Task: estimate the DFT-r2SCAN result for the Co-decorated Σ17 (410)[001] symmetric tilt GB in face-centred cubic Cu (with 1.26 solute atoms per square nanometre) (remark: this method missed its lab check; the functionals disagree on the sign).
Answer: min. E_seg, E(most stable segregation site) − E(most stable site in bulk Cu) -0.12 eV

Task: estimate the optB86b-vdW on r2SCAN geometries result for Y solute in VN (P-6m2, hexagonal) (chemical potentials bounded by the elemental phases or spontaneous vacancy formation, competing compounds not considered) (remark: the same calculation in r2SCAN missed its lab check; a structure wasn't relaxed in its final electronic state; this route is in doubt).
Answer: equilibrium activation energy Q for diffusion via V vacancies in the V-rich limit, measured from its lowest-energy site 6.32 eV and equilibrium E_a for V-vacancy-assisted diffusion from the ground-state site, N-rich 3.59 eV

Task: estimate the LAK on r2SCAN geometries result for an O atom (bonded to 1 In, 1 Ga and 1 Zn; 3.29 Å from the defect) at an O vacancy holding one H (charge -1; as H on metal; the missing O was bonded to 1 In and 2 Ga; nearest metals Ga at 1.8 Å, Ga at 2.0 Å, In at 2.5 Å, Zn at 3.3 Å and Ga at 3.4 Å) in amorphous In-Ga-Zn-O (In:Ga:Zn = 1:4:1) (remark: such values missed their lab check; a learned potential made the glass; it may ionize in a larger cell; metals trap two of the electrons, and in HSE06 such forms are almost never as stable as charge +1; the sign means little, as η is near 1).
Answer: ¹⁷O QCC (C_Q) -4.73 MHz

Task: estimate the binary-encounter-Bethe (BEB) theory on G0W0 levels//ωB97X-D3(BJ) result for gaseous ZnHI (name: hydridoiodozinc) (remark: this method missed its lab check).
Answer: maximum total electron-impact ionization cross section 8.93 Å²

Task: estimate the optB88-vdW on rev-vdW-DF2 geometries result for an ordered monolayer of the alcohol C18H38O (R-OH → RO* + H*, R = octadecyl, H* on a surface anion) on bare rutile GeO2(110) (3.74 molecules per nm², 2 per cell) (remark: not checked against measurements; sensitive to the slab's thickness; protons moved, so the layer isn't quite the equation's product).
Answer: per-molecule reaction energy ΔE_r (from the uncoated surface and gaseous reactant, ΔE_r < 0 favorable) -3.56 eV

Task: estimate the binary-encounter-Bethe (BEB) theory on G0W0 levels//ωB97X-D3(BJ) result for gaseous Si(nPr)(OMe)2 (name: dimethoxo(propyl)silicon) (remark: not checked against measurements).
Answer: k_iz (Maxwellian, T_e = 2 eV) 6e-16 m³/s, k_iz (Maxwellian, T_e = 3 eV) 4.4e-15 m³/s, k_iz (Maxwellian, T_e = 5 eV) 2.8e-14 m³/s and k_iz (Maxwellian, T_e = 10 eV) 1.5e-13 m³/s

Task: estimate the result of a mean-field microkinetic model on rev-vdW-DF2 (worse than guessing on published processes) for thermal ALD of Ti5Si3 on Si/Ti-terminated Ti5Si3(0001) from TiI4, then SiH3CH3 (doses: 10 Pa for 2 s then 100 Pa for 10 s, with 5 s purges) (remark: this model missed its lab check; saturation is unsure, as dense layers rebuild the surface; no growth of Ti5Si3, with solid TiC favoured; that may be false, as this functional puts deposition too far uphill).
Answer: net Si deposition per ALD cycle at 100 °C 0.00 atoms/nm² and net Ti deposition per ALD cycle at 100 °C 0.00 atoms/nm²

Q: What does LAK ΔSCF on r2SCAN geometries give for an O atom (neighbours Ga at 1.87 Å (which has 4 O), Zn at 1.91 Å (3 O), In at 2.18 Å (5 O), In at 2.48 Å (6 O); 2.47 Å from the defect) at an O vacancy (charge +2; the missing O was bonded to 2 In, 1 Ga and 1 Zn; nearest metals In at 2.3 Å, In at 2.3 Å, Ga at 2.3 Å, Zn at 2.4 Å and Ga at 3.6 Å) in amorphous In-Ga-Zn-O (In:Ga:Zn = 3:2:1) (remark: not checked against measurements; a learned potential made the glass; includes a lasting rearrangement of the glass; without the cell's charged background, about 0.2 eV higher per unit of positive charge)?
A: The O 1s chemical shift in binding energy, referenced to the average of all O sites in the defect-free film is 1.47 eV.

Q: What does HSE06 on r2SCAN geometries give for B-site-doped BP (F-43m) with 6.7×10²⁰ Ge atoms per cm³ (1.56% of that sublattice) (neutral dopants arranged periodically, fixed undoped r2SCAN cell, without spin-orbit interaction) (remark: not checked against measurements)?
A: The rigid-band Fermi level above the CBM of the pristine host at the same electron density is 0.200 eV and the rigid-band density of states at the Fermi level of the undoped host at the same electron concentration is 5.2e+21 per eV per cm³.

Q: What does PBEsol on HSE06 geometries give for a cobalt interstitial in diamond-cubic Ge (Fd-3m, cubic) (at the measured lattice, charge +1, spin 1, about Td symmetry, nucleus: Ge with 4 Ge at 2.44 to 2.45 Å, 4.98 Å from the atom with the most spin, mean of 4 alike)?
A: The local spin population from Voronoi analysis is 0.000 electrons.

Q: What does ωB97M-V//ωB97X-D3(BJ) give for the gas-phase dissociation MgCp(OSiMe3)⁺ (rearranged) → MgCp⁺ + OSiMe3 (remark: not checked against measurements)?
A: The dissociation energy at 0 K is 2.93 eV.

Q: What does DFT-r2SCAN give for chlorine replacing carbon at the silicon-core 30° Shockley partial basal dislocation in SiC (P6_3mc, hexagonal) (4H polytype, Burgers vector 1/3⟨1-100⟩, line along ⟨11-20⟩, glide plane (0001), core structure: glide set, with its core atoms paired along the line, one defect per 12.3 Å of line) (remark: this method missed its lab check in Si)?
A: The binding energy to the dislocation in charge state +3 (positive = attractive) is 1.01 eV, the binding energy to the dislocation in charge state +2 (positive = attractive) is 1.05 eV, the binding energy to the dislocation in charge state +1 (positive = attractive) is 1.45 eV, the binding energy to the dislocation in charge state 0 (positive = attractive) is 1.42 eV and the binding energy to the dislocation in charge state -1 (positive = attractive) is 1.42 eV.

Task: estimate the ωB97M-V/SMD//B3LYP-D4 result for Si-O bond breaking by acid hydrolysis (H3O⁺, aqueous) in the Si(OH)2F-OSi(OH)3 cluster model of SiO2 (1 explicit waters beyond the reactants, c(etchant) = 1 mol/L, associative) (remark: this method missed its lab check; with so few waters the barrier may be far off).
Answer: ΔG‡ component at 25 °C from the electronic energy in vacuum -33.0 kJ/mol, continuum solvation contribution to the Gibbs energy of activation at 25 °C 55.1 kJ/mol, ΔZPVE term in ΔG‡ (25 °C) 13.9 kJ/mol, thermal enthalpy component of the free energy barrier at 25 °C -5.7 kJ/mol and contribution of the entropy of activation to ΔG‡ at 25 °C (−TΔS‡) 58.5 kJ/mol

Task: estimate the r2SCAN+rVV10 with HSE06 band edges result for a chlorine interstitial in galena (PbS) (Fm-3m, cubic) (remark: a lower state may be missing; this method missed its lab check).
Answer: lowest charge state that is stable -1 e

Task: estimate the HSE06 on r2SCAN geometries result for an In atom (bonded to 6 O; 3.19 Å from the defect) at an O vacancy with one H 2.4 Å away (charge -1; as H on metal; the missing O was bonded to 2 Ga and 1 Zn; the metals nearest to the vacant site are Zn at 1.4 Å, Ga at 1.4 Å, Ga at 2.0 Å, Zn at 3.4 Å and Zn at 3.7 Å) in InGaZnO4 (amorphous, quench rate = 3 K/ps) (remark: such values missed their lab check, which had only other elements; a learned potential made the glass; it may ionize in a larger cell; metals trap two of the electrons, and in HSE06 such forms are almost never as stable as charge +1).
Answer: ¹¹⁵In C_Q -134 MHz

Task: estimate the DFT-HSE06 result for interstitial H in amorphous In2O3 (in cells of 150 atoms) (sample mean) (remark: a learned potential made the glass; the activation energy is too high, to judge by measurements on In-Ga-Zn oxides).
Answer: activation energy for long-range migration out of the deepest trap site, charge +1 1.36 eV

Q: What does LC-ωPBE give for a dangling bond of O3≡Si• type near the Si(110)/SiO2 interface (4.3 Å into the amorphous SiO2 from interface 2, total charge 0, reaction: Si• + HF → Si-F + H) (remark: one path at one site in one model; may include a change elsewhere in the stack; not checked against measurements)?
A: The ΔE(∞), reactants and products each at infinite separation is -1.04 eV.

Task: estimate the transition-state theory with Eckart tunneling on PW6B95-D3(BJ)//ωB97X-D3(BJ) result for the gas-phase addition WO2Cl2 + SiCl(CH3)3 → WO(Si(CH3)3(O))Cl3 (remark: not checked against measurements; may be far slower at low pressure).
Answer: log₁₀ of the second-order rate constant (cm³ molecule⁻¹ s⁻¹) in the infinite-pressure limit at 100 °C -23.7, log₁₀ of the second-order rate constant (cm³ molecule⁻¹ s⁻¹) in the infinite-pressure limit at 200 °C -22.0, log₁₀ of the second-order rate constant (cm³ molecule⁻¹ s⁻¹) in the infinite-pressure limit at 300 °C -20.8 and log₁₀ of the second-order rate constant (cm³ molecule⁻¹ s⁻¹) in the infinite-pressure limit at 400 °C -20.0

Task: estimate the DFT-r2SCAN result for Zn on Zr's site in monoclinic ZrO2 (P21/c) (net spin 1 μB at charge -1 and 0 μB at charge -2) (remark: one charge is never the lowest (negative U)).
Answer: mass-weighted lattice relaxation ΔQ between the -1 and -2 charge states 2.31 amu^½ Å and ΔR_max between charge states -1 and -2 0.19 Å

Q: What does HSE06 ΔSCF on r2SCAN+rVV10 geometries give for a Si atom (in C4H12NSi; bonded to 2 H and N, and to Si of the surface) of the adsorbed product of the step Si-H* + SiH2(NEt2)2 → Si-SiH2(NEt2)* + HNEt2 on H-terminated Si0.5Ge0.5(100)-(2×1) (one H per dimer atom) (surface concentration Γ = 0.82 nm⁻²) (remark: its lab check passed, but had no case like this; one random arrangement of the alloy; the product may have lower forms)?
A: The binding energy E_b of the silicon 2p3/2 level with respect to the vacuum level of the surface without adsorbates (calibrated to one measured line) is 104.91 eV and the Si 2p3/2 chemical shift referenced to the substrate's own Si 2p3/2 line is 0.91 eV.

Task: estimate the r2SCAN ΔSCF on r2SCAN+rVV10 geometries result for a Cl atom (bonded to Ge; accepting an H bond from O; one of 3 alike) of intact adsorbed GeCl4 on hydroxyl-covered monoclinic HfO2(-111) with OH densities of 2.3 nm⁻² (terminal) and 2.3 nm⁻² (bridging) (surface concentration Γ = 0.76 nm⁻²) (remark: its lab check passed, but had no case like this; at best metastable, as a reacted form is lower).
Answer: binding energy E_b of the chlorine 2p3/2 level with respect to the vacuum level of the surface without adsorbates (calibrated to one measured line) 203.55 eV

Q: What does DD-r2SCAN give for a substitutional platinum impurity adjacent to a substitutional antimony impurity in diamond cubic Si (Fd-3m, cubic) (total magnetic moment 0 μB for q = +1 and 1 μB for q = 0) (remark: such values missed their lab check)?
A: The vertical photoluminescence energy for electron capture at charge +1 is 0.49 eV, the vertical absorption energy for exciting an electron from the defect at charge 0 to the conduction band is 0.75 eV, the vertical emission energy for radiative capture of a hole by the defect in charge state 0 is 0.40 eV and the vertical photoionization energy for hole emission from charge state +1 is 0.66 eV.

Task: estimate the RPBE result for PtAl2 (Fm-3m) (fluorite-type structure, under a constant hydrostatic tension of 2 GPa, in tension along [111], other stresses relaxed, stress and strain counted from the hydrostatic state) (remark: not checked against measurements; in r2SCAN an instability sets in before the peak).
Answer: ideal tensile strength (first maximum of the true stress) 13.6 GPa and engineering strain corresponding to the ideal tensile strength 27.5 %

Q: What does DD-PBE0 + transition-state theory with r2SCAN prefactors give for interstitial H in amorphous In-Ga-Zn oxide (In:Ga:Zn = 2:1:2) (161-atom sample no. 7) (remark: a learned potential made the glass; the activation energy is too high, to judge by measurements)?
A: The log10 of the diffusion pre-exponential factor D_0 in cm²/s, charge state +1, 100 to 400 °C is -0.8.